First-principles data

* SiH3(NMe2) adsorbed on Si(100)-(2×1), with one F on each dimer atom, coverage 0.85 per nm², reacted: split into SiC2H8NF (with F from the surface, unbound) and H (on Si), 1 Si-H bond opened: RPBE-D3//r²SCAN+rVV10 (remark: not checked against measurements; other products may be lower) reactive adsorption energy from the gas (negative if exothermic) -1.01 eV
* Si$_2$H$_6$ on TiN(111) with the next N layer replaced by a full layer of O, coverage 1.08 per nm², reacted: split into 2 × SiH3 (on O), 1 Si-Si bond opened: vdW-DF2 (remark: not checked against measurements; an idealized termination; other products may be lower) reactive adsorption energy from the gas (negative if exothermic) -1.45 eV
* XeF2 adsorbed on Ru(0001), with a full layer of H in fcc hollows, coverage 0.99 per nm², reacted: split into Xe (unbound), F (on Ru) and HF (with H from the surface, unbound), 2 Xe-F bonds opened: rev-vdW-DF2 (remark: not checked against measurements; other products may be lower) reactive adsorption energy from the gas (negative if exothermic) -3.66 eV
* AlMe adsorbed on hydroxylated α-Al2O3(0001), with 15.3 bridging OH per nm², coverage 0.73 per nm², reacted: AlCH4 (with H from the surface, on O): r²SCAN+rVV10 (remark: not checked against measurements; other products may be lower) reactive adsorption energy from the gas (negative if exothermic) -4.06 eV
* SiI4 adsorbed on amorphous HfO2 with 6.7 OH per nm², coverage 0.84 per nm², reacted: split into SiI3 (on O) and I (on Hf), 1 I-Si bond opened: ωB97M-V//r²SCAN+rVV10 (remark: not checked against measurements; one small patch, and a learned potential made the glass; other products may be lower) reactive adsorption energy from the gas (negative if exothermic) -2.64 eV
* SiMe3Cl adsorbed on fluorinated bixbyite In2O3(111), with 3.4 bridging F per nm², coverage 0.56 per nm², reacted: split into SiC3H9F (with F from the surface, unbound) and Cl (on In), 1 Si-Cl bond opened: rev-vdW-DF2//r²SCAN+rVV10 (remark: not checked against measurements; other products may be lower) reactive adsorption energy from the gas (negative if exothermic) -1.71 eV
* AlMe2(OiPr) adsorbed on Si0.5Ge0.5(100)-(2×1), with one Cl on each dimer atom, coverage 0.82 per nm², reacted: split into AlC4H10OCl (with Cl from the surface, unbound) and CH3 (on Ge), 1 Al-C bond opened: RPBE-D3//r²SCAN+rVV10 (remark: not checked against measurements; one random arrangement of the alloy; counts from the monomer, though the vapour can be largely dimers; other products may be lower) reactive adsorption energy from the gas (negative if exothermic) -1.41 eV
* HCl/m-ZrO$_2$($\bar{1}$11), hydroxylated (terminal OH: 2.3 nm⁻², bridging OH: 2.3 nm⁻², H$_2$O: 2.3 nm⁻²), coverage 0.75 per nm², reacted: split into Cl (on Zr) and H (on O), 1 Cl-H bond opened: rev-vdW-DF2//r²SCAN+rVV10 (remark: not checked against measurements; other products may be lower) reactive adsorption energy from the gas (negative if exothermic) -1.53 eV
* adsorbed HBr on clean In$_{0.5}$Ga$_{0.5}$As(110), coverage 0.69 per nm², reacted: split into Br (on In) and H (on As), 1 Br-H bond opened: ωB97M-V//r²SCAN+rVV10 (remark: the same calculation in r2SCAN+rVV10 missed its lab check; the alloy is an ordered stand-in; other products may be lower) reactive adsorption energy from the gas (negative if exothermic) -1.39 eV
* atomic F adsorbed on GaN(0001), with H on three in four of the top Ga atoms, coverage 0.95 per nm², reacted: on 1 Ga, H2 came loose from the slab, and in the surface 2 Ga-H bonds opened and 1 H-H bond formed: RPBE-D3//r²SCAN+rVV10 (remark: not checked against measurements; the slab has an unscreened polarization field; other products may be lower) reactive adsorption energy from the gas (negative if exothermic) -3.32 eV
* SiMe2(NMe2)2 adsorbed on bare RuO2(110), coverage 0.85 per nm², reacted: split into SiC4H12N (on O) and C2H6N (on Ru), 1 Si-N bond opened: vdW-DF2 (remark: the same calculation in r2SCAN+rVV10 missed its lab check; other products may be lower) reactive adsorption energy from the gas (negative if exothermic) -2.92 eV
* AlMe2Cl adsorbed on α-quartz SiO2(0001) with 9.7 F per nm², coverage 0.70 per nm², reacted: split into AlCH3FCl (with F from the surface, on F) and CH3 (on Si), 1 Al-C bond opened: r²SCAN+rVV10 (remark: not checked against measurements; counts from the monomer, though the vapour can be largely dimers; other products may be lower) reactive adsorption energy from the gas (negative if exothermic) -1.32 eV
* H2O adsorbed on bare 4H-SiC(11-20), coverage 0.93 per nm², reacted: split into OH (on Si) and H (on C), 1 O-H bond opened: ωB97M-V//r²SCAN+rVV10 (remark: the same calculation in r2SCAN+rVV10 missed its lab check; other products may be lower) reactive adsorption energy from the gas (negative if exothermic) -3.44 eV
* MeSO3H adsorbed on W(110), with half a layer of O in threefold hollows (2×1), coverage 0.88 per nm², reacted: split into CH4SO2 (on W) and O (on W), 1 S-O bond opened: r²SCAN+rVV10 (remark: not checked against measurements; other products may be lower) reactive adsorption energy from the gas (negative if exothermic) -2.99 eV
* trisilylamine adsorbed on bare Mo(110), coverage 0.89 per nm², reacted: split into Si3NH7 (on Mo) and 2 × H (on Mo), 2 Si-H bonds opened: r²SCAN+rVV10 (remark: this method missed its lab check; other products may be lower) reactive adsorption energy from the gas (negative if exothermic) -6.70 eV
* HBr on the unpassivated (111) face of bixbyite-phase Y$_2$O$_3$, coverage 0.52 per nm², reacted: split into Br (on Y) and H (on O), 1 Br-H bond opened: rev-vdW-DF2//r²SCAN+rVV10 (remark: not checked against measurements; other products may be lower) reactive adsorption energy from the gas (negative if exothermic) -3.31 eV
* XeF$_2$ on an otherwise clean Rh(111) surface, coverage 1.01 per nm², reacted: split into Xe (on Rh) and 2 × F (on Rh), 2 Xe-F bonds opened: r²SCAN+rVV10 (remark: this method missed its lab check) reactive adsorption energy from the gas (negative if exothermic) -4.67 eV
* HCl adsorbed on bare rutile-phase SnO$_2$(110), coverage 0.78 per nm², reacted: split into Cl (on Sn) and H (on O), 1 Cl-H bond opened: ωB97M-V//r²SCAN+rVV10 (remark: not checked against measurements; depends on the slab's thickness) reactive adsorption energy from the gas (negative if exothermic) -2.54 eV
* ZnEt2 adsorbed on Ge(100)-(2×1), with one OH and one H on each dimer, and every OH on the same side of the row, coverage 0.78 per nm², reacted: split into ZnC2H6O (with OH from the surface, on O) and C2H5 (on Ge), 1 Zn-C bond opened: HSE06-D3//r²SCAN+rVV10 (remark: not checked against measurements; other products may be lower) reactive adsorption energy from the gas (negative if exothermic) -1.59 eV
* SiMe3Cl adsorbed on hydroxylated β-Ga2O3(010), with 5.8 terminal OH and 5.8 bridging OH per nm², coverage 0.73 per nm², reacted: split into SiC3H9 (on O) and Cl (on Ga), 1 Si-Cl bond opened: r²SCAN+rVV10 (remark: not checked against measurements; other products may be lower) reactive adsorption energy from the gas (negative if exothermic) -1.75 eV
* CF$_2$ on OH-terminated hexagonal La$_2$O$_3$(0001) with 10.0 OH per square nanometre, coverage 0.83 per nm², reacted: split into CO (with O from the surface, unbound) and 2 × F (on La), 2 C-F bonds opened: rev-vdW-DF2//r²SCAN+rVV10 (remark: not checked against measurements; one of several forms of this termination; the surface is metastable, as it has a lower form; other products may be lower) reactive adsorption energy from the gas (negative if exothermic) -4.30 eV
* hexafluoroacetylacetone (enol) adsorbed on fluorinated wurtzite ZnO(10-10), with 11.9 F per nm², coverage 0.75 per nm², reacted: split into C5HO2F6 (on Zn) and H (on O), 1 O-H bond opened: rev-vdW-DF2//r²SCAN+rVV10 (remark: not checked against measurements; the surface is metastable, as it has a lower form; other products may be lower) reactive adsorption energy from the gas (negative if exothermic) -0.72 eV
* Hf(MeCp)2Me(OMe) adsorbed on bare Cu2O(111), coverage 0.81 per nm², reacted: split into HfC13H17O (on O) and CH3 (on Cu), 1 Hf-C bond opened: ωB97M-V//r²SCAN+rVV10 (remark: not checked against measurements; other products may be lower) reactive adsorption energy from the gas (negative if exothermic) -2.88 eV
* SF$_6$ on clean NiSi(010) (Pnma setting, b the shortest axis), coverage 0.89 per nm², reacted: split into SF3 (on Ni) and 3 × F (on Si), 3 S-F bonds opened: vdW-DF2 (remark: not checked against measurements; the thin slab distorts; the surface is metastable, as it has a lower form; other products may be lower) reactive adsorption energy from the gas (negative if exothermic) -7.11 eV